{"formula": "ScTiNi", "sg": "Pnma, no. 62", "case": "Ta at the Sc position, 1 in 8", "xc": "DFT-r2SCAN", "mean density of states in a window of roughly ±0.4 eV centred on EF [states/eV per atom]": 0.725}
{"formula": "RuRh2Co", "sg": "R-3m", "case": "(11-20) surface, 5.3 Å film", "xc": "DFT-PBEsol", "surface energy [J m⁻²]": 2.90}
{"formula": "RbBr2Cl", "sg": "Cm, no. 8", "case": "(010) surface plane, 7.7 Å film", "xc": "DFT-HSE06", "ionization potential (IP) [eV]": 6.68}
{"formula": "La2ScAlO6", "sg": "R3, no. 146", "case": "neutral La self-interstitial, 30-atom cell", "xc": "DFT-HSE06", "calculated largest Eg near the Fermi energy [eV]": 2.228, "calculated energy of the lowest unoccupied state relative to the highest occupied state [eV]": 0.000}
{"formula": "Hf4S4SeTe3", "sg": "P3m1", "case": "Y substituting for Hf (next to 3 S and 3 Se), 1 in 12", "xc": "r2SCAN+D3(BJ)", "mean density of states in a window of roughly ±0.4 eV centred on EF [states/eV per atom]": 0.183}
{"formula": "NiCuS4", "sg": "C2/c, no. 15", "xc": "rVV10", "mean density of states in a window of roughly ±0.4 eV centred on EF [states/eV per atom]": 0.546, "G_Hill [GPa]": 21.80, "Young's modulus E in the Hill approximation [GPa]": 55.06, "VRH Poisson's ratio": 0.263}
{"formula": "Y2Al", "sg": "Pnma, no. 62", "xc": "mBEEF", "mean density of states in a window of roughly ±0.4 eV centred on EF [states/eV per atom]": 0.810}
{"formula": "CaPt3B", "sg": "P4mm, no. 99", "case": "S at the B position, 1 in 8", "xc": "DFT-r2SCAN", "unit-cell parameter a [Å]": 3.991, "length of lattice vector c [Å]": 5.015, "average bond length at the dopant site (5 nearest neighbors) [Å]": 2.295, "volume change per atom [%]": 1.735}
{"formula": "YRhBi2", "sg": "P4/nmm, no. 129", "case": "(100) surface plane, 11.3 Å film", "xc": "BEEF-vdW", "remark": "doubtful", "mean density of states in a window of roughly ±0.2 eV centred on EF [states/eV per atom]": 0.554}
{"formula": "V5Mo2", "sg": "C2/m, no. 12", "case": "(100) surface plane, 13.4 Å film", "xc": "DFT-PBEsol", "mean density of states in a window of roughly ±0.2 eV centred on EF [states/eV per atom]": 1.163}
{"formula": "hafnium germanate", "sg": "P4/nbm, no. 125", "xc": "B1WC", "calculated largest Eg near the Fermi energy [eV]": 5.558, "calculated energy of the lowest unoccupied state relative to the highest occupied state [eV]": 5.558}
{"formula": "Nb6CN2", "sg": "P-31m", "xc": "DFT-PBEsol", "stiffness matrix element C33 [GPa]": 440.4, "stiffness matrix element C44 [GPa]": 141.0, "VRH Poisson's ratio": 0.296, "longitudinal sound speed in the polycrystalline material [km/s]": 7.313, "polycrystalline transverse sound velocity [km/s]": 3.937, "θD from elastic constants [K]": 551.2}